{"compound": "a-HfO2 at 6.7 OH nm⁻² with surface-bound O-MoH(C5H5)2* from the Cp2MoH2 + O-H* step with H2 elimination", "system": "reaction MoH(C5H5)2* + H2 → MoH2(C5H5)2* + H* (with that H on an atom that held the fragment), 1.19 nm² cell", "method": "rev-vdW-DF2//r2SCAN+rVV10", "remark": "not checked against measurements; one patch of a glass that a learned potential made; the saddle may be that of another motion", "apparent activation energy relative to the separated reactants [eV]": 1.07}
{"compound": "methylated amorphous SiO2 (a model of SiOCH), with 2.8 Si-CH3 and 1.4 OH per nm²", "system": "reaction O-[C3H9Si]* + Mn(iPr-amd)2 → O-Mn(iPr-amd)* + [C3H9Si]iPr-amd (Mn(iPr-amd)2 = bis(N,N'-diisopropylacetamidinato)manganese) at a full inhibitor layer of (dimethylamino)trimethylsilane (bound by SiMe3(NMe2) + H* → SiC3H9* + C2H7N; 0.7 per nm²), 1.45 nm² cell", "method": "rev-vdW-DF2//r2SCAN+rVV10", "remark": "not checked against measurements; one patch of a glass that a learned potential made; the slab may have a lower form", "apparent activation energy relative to the separated reactants [eV]": 1.29, "transition-state energy relative to the adsorbed state [eV]": 2.20, "reaction energy from the separated reactants to the adsorbed products [eV]": -0.01, "overall energy change of reaction from isolated reactants to isolated products [eV]": 1.08}